L1₂-ordered AgPt3, (311) surface plane, 3.6 Å thick film | HSE06 (remark: doubtful: it includes the strain energy of another functional's geometry) | surface energy σ 1.60 J m-2
GeS2 [I-42d], Bi substituting for S, 1 in 20 | LDA (remark: doubtful: it includes the strain energy of another functional's geometry) | energy of substitution 1.69 eV
Ba2Al [P-62m] | HSE06 | N(E) within ~0.2 eV of E_F 0.986 states/eV per atom
tetragonal GaRh2LaGe [I4mm, no. 107], substitutional aluminum impurity at the gallium site, 1 in every 5 substituted | r2SCAN | cell parameter a 4.246 Å | unit-cell edge length c 10.43 Å | average distance from the dopant site to its 5 nearest neighbors 2.500 Å | relative change in volume per atom 0.046 %
hexagonal MoHfN2 [P-6m2, no. 187], (11-20) surface plane, 4.4 Å thick film | r2SCAN | E_vac − E_F 3.92 eV
tetragonal ZnRh5Sc2B2 [P4/mbm, no. 127], substitutional nitrogen impurity at the boron site, 1 in every 8 substituted | SOGGA11 (remark: doubtful: it includes the strain energy of another functional's geometry) | energy of substitution 2.62 eV
La6Bi3SbTe2 [C2/m], neutral Te vacancy, 36-atom cell, from the pure elements | r2SCAN+D3(BJ) (remark: doubtful: it includes the strain energy of another functional's geometry) | formation energy 4.89 eV
Pt2RuSc3, (10-10)-cut slab, ~12 Å thick ({211} of the parent cubic lattice), outermost Pt replaced by Pd | HSE06 | calculated band gap 0.00 eV
tetragonal SnGaCu2La [P4/nmm, no. 129], neutral gallium-on-tin antisite defect, 30-atom simulation cell, with respect to the elemental phases | HSE06 (remark: doubtful: it includes the strain energy of another functional's geometry) | formation energy 0.20 eV
SnAu2F8 [P-1] | HISS (remark: doubtful) | m_e* 3.97 m_e
rhombohedral Ti3La4O12 [R-3, no. 148], substitutional manganese impurity at the titanium site (site 2 of 2), 1 in every 6 substituted | r2SCAN | cell parameter a 5.536 Å | unit-cell edge length c 26.22 Å | average distance from the dopant site to its 6 nearest neighbors 1.923 Å | relative change in volume per atom -0.914 %
tetragonal Au4MgSr2Si3 [P-4m2, no. 115], substitutional gallium impurity at the silicon site (4-fold site), 1 in every 12 substituted | r2SCAN | N(E) within ~0.4 eV of E_F 0.380 states/eV per atom
orthorhombic Cu2GeS3 [Imm2, no. 44], substitutional phosphorus impurity at the sulfur site (next to 3 Cu and 1 Ge), 1 in every 15 substituted | r2SCAN | energy of substitution 1.05 eV
rhombohedral Sc2Se3 [R-3c, no. 167] | AM05 | m_e* 1.08 m_e
triclinic MoLiS2 [P-1, no. 2], neutral vacancy on the sulfur sublattice (site 2 of 4), 32-atom simulation cell, with respect to the elemental phases | AM05 (remark: doubtful: it includes the strain energy of another functional's geometry) | formation energy 4.11 eV
Ac2SiBr2 [P-3m1], sheet, 2 layers | HISS | ionization potential (IP) 5.06 eV
AgTlO2 [R-3m], (11-20) surface, 3.4 Å film | r2SCAN | ionization potential (IP) 5.68 eV
monoclinic Pb2Sn2MgSe5 [Cm, no. 8] | optB88-vdW (remark: doubtful: it includes the strain energy of another functional's geometry) | enthalpy of mixing ΔH_mix from the C2/m end members MgPb4Se5 and MgSn4Se5 1.898 meV per atom
tetragonal MnHf5Sb2 [I4/mcm, no. 140], (101) surface plane, 9.8 Å thick film | PBEsol | N(E) within ~0.2 eV of E_F 0.948 states/eV per atom | DOS spin polarization near E_F 7.72 % | max. atomic spin moment m_s 1.219 μ_B
hexagonal GaTi2N [P6_3/mmc, no. 194], substitutional aluminum impurity at the gallium site, 1 in every 8 substituted | r2SCAN | energy of substitution 0.18 eV
SnPt3S3Se5 [Pm], neutral S vacancy (next to 1 Pt and 2 Sn), 24-atom cell | GW (G₀W₀@r2SCAN) | calculated width of the largest electronic gap close to E_F 1.056 eV | calculated energy separation between the highest filled and lowest empty states 1.056 eV
monoclinic W7CrB8 [C2, no. 5] | r2SCAN | formation enthalpy -0.37 eV per atom
tetragonal PtRu [P4/mmm, no. 123], (110) surface plane, 7.6 Å thick film | r2SCAN | E_vac − E_F 5.42 eV
Ba2ZnAl2 [C2/m], Au substituting for Zn, 1 in 7 | PBEsol | energy of substitution -1.06 eV
tetragonal Zn2NiFe [P4/mmm, no. 123], substitutional gold impurity at the nickel site, 1 in every 8 substituted | PBEsol | N(E) within ~0.4 eV of E_F 0.578 states/eV per atom | DOS spin polarization near E_F -39.55 % | net μ_spin per cell 17.86 μ_B | max. atomic spin moment m_s 2.394 μ_B
monoclinic CuPd6As [C2/m, no. 12], substitutional gold impurity at the copper site, 1 in every 4 substituted | HSEsol | N(E) within ~0.4 eV of E_F 0.410 states/eV per atom
orthorhombic AgSbSe [Pnma, no. 62] | r2SCAN+rVV10+SOC (remark: doubtful: it includes the strain energy of another functional's geometry) | formation enthalpy -0.08 eV per atom
tetragonal In8As7Sb [P-4m2, no. 115], substitutional titanium impurity at the indium site (next to 3 As and 1 Sb), 1 in every 16 substituted | r2SCAN | energy of substitution 0.18 eV
tetragonal CuNi5 [P4/mmm, no. 123], (110) surface plane, 5.2 Å thick film | HSE06 (remark: doubtful: it includes the strain energy of another functional's geometry) | surface energy σ 1.23 J m-2
orthorhombic Cd5Se2Te3 [Imm2, no. 44], (100) surface plane, 4.5 Å thick film | PBEsol | surface energy σ 0.25 J m-2
hexagonal Nb2Zr3Ge3 [P6_3/mcm, no. 193], neutral zirconium-on-niobium antisite defect, 32 atoms per supercell | r2SCAN | average nearest-neighbor outward relaxation at the defect site 0.028 Å | largest displacement of a host atom 0.034 Å
Ca2BiSb [R3m], (11-20) surface, 7.3 Å film | r2SCAN+SOC (remark: doubtful: it includes the strain energy of another functional's geometry) | surface energy σ 0.73 J m-2